## Y2FeZnC in P4/mmm, neutral Y-on-Zn antisite, 30-atom cell
DFT (PBEsol) results
density of states within about 0.4 eV of the Fermi level: 0.601 states/eV per atom
spin polarisation near the Fermi level: 1.30 %
largest spin moment on one atom: 0.319 μB

## potassium thallium selenide KTlSe3 in #36
r2SCAN meta-GGA results
lattice constant a: 7.608 Å
lattice constant b: 10.51 Å
lattice constant c: 7.580 Å

## Ta-Pt compound Ta3Pt4 in #139, (1 1 0)-oriented surface, 11.9 Å film
r²SCAN+SOC results
calculated band gap: 0.00 eV

## Mn-Pd-Al compound MnPdAl2 in #123
PET-OMat-S (machine-learned potential) results
lowest optical phonon at the zone centre (negative if imaginary): 121.4 cm⁻¹

## Fe-Ga-Al compound Fe5GaAl2 in #139, neutral Fe vacancy (next to 8 Fe), 32-atom cell
DFT (PBEsol) results
density of states within about 0.4 eV of the Fermi level: 0.919 states/eV per atom
spin polarisation near the Fermi level: -33.63 %
net spin moment of the cell: 24.78 μB
largest spin moment on one atom: 2.364 μB

## Zr-Ir-Ga compound ZrIrGa2 in #63, neutral B at an interstitial site, 32-atom cell, from the pure elements
r2SCAN meta-GGA results
remark: doubtful
formation energy: 1.54 eV

## Sn2ZrTiS4Se4 in #2
vdW-DF-C09 results
remark: doubtful: it includes the strain energy of another functional's geometry
energy of mixing from SnZrS2Se2 and SnTiS2Se2 in the C2/m structure: 3.101 meV/atom

## Ga5AlN5As in #8, neutral Ga vacancy (site 1 of 5), 36-atom cell
DFT (PBEsol) results
density of states within about 0.4 eV of the Fermi level: 0.176 states/eV per atom

## Ta2Mo2S3Se5 in #156, neutral Se vacancy (site 1 of 5), 48-atom cell, from the pure elements
TM results
remark: doubtful: it includes the strain energy of another functional's geometry
formation energy: 3.38 eV

## SrNi4SbAs2 in #123, neutral Ni-on-As antisite, 32-atom cell, from the pure elements
MACE-MPA-0 (machine-learned potential) results
formation energy: 1.71 eV

## V-Co-Ni compound VCo2Ni3 in #8
SevenNet-0 (machine-learned potential) results
formation energy: -0.12 eV/atom

## niobium cobalt phosphide NbCoP in #157, neutral Nb vacancy, 27-atom cell, from the pure elements
r²SCAN+rVV10 results
formation energy: 1.67 eV

## La3Rh2Ag2Ge4 in Immm
r2SCAN meta-GGA results
density of states within about 0.4 eV of the Fermi level: 0.594 states/eV per atom

## AuAsO3 (1 0 0) surface in #12, 7.3 Å film
HISS+SOC results
calculated band gap: 1.61 eV

## Hf2S3Te in Pm
rVV10 results
formation energy: -1.45 eV/atom

## Hf-In-Al compound Hf9In2Al in #123, neutral H at an interstitial site, 24-atom cell
AM05 results
density of states within about 0.4 eV of the Fermi level: 0.790 states/eV per atom

## Y4N2S2Se in #12
HSE06 hybrid DFT results
calculated smallest direct gap: 2.357 eV

## AgCuCdSnSe4 in I-4, Cl substituting for Se, 1 in 20
r2SCAN meta-GGA results
lattice constant a: 5.888 Å
lattice constant c: 12.17 Å
mean distance from the doped site to its 4 nearest neighbours: 2.729 Å
change in volume per atom: 0.553 %

## Sr-Mg-Au compound SrMg6Au4 in #187, neutral O at an interstitial site, 33-atom cell, from the pure elements
PBEsol+D3(BJ) results
remark: doubtful: it includes the strain energy of another functional's geometry
formation energy: -3.48 eV

## yttrium nickel arsenide Y2NiAs2 in #194
DFT (PBEsol) results
density of states within about 0.4 eV of the Fermi level: 0.330 states/eV per atom

## zirconium tin sulfide ZrSnS4 in #74, (1 1 0)-oriented surface, 5.1 Å film
r2SCAN meta-GGA results
calculated smallest direct gap: 1.659 eV

## W-Pt-Ni compound WPt6Ni in #123
MS0 results
remark: doubtful
net magnetic moment: 0.20 μB/atom

## Ba3Ca in P-6m2, (11-20) surface, 8.4 Å film
r2SCAN meta-GGA results
remark: doubtful: a label or description may not fit the structure that was computed
surface energy: 0.33 J/m2

## cobalt silicide Co3Si4 in #12
DFT (PBEsol) results
density of states within about 0.4 eV of the Fermi level: 0.748 states/eV per atom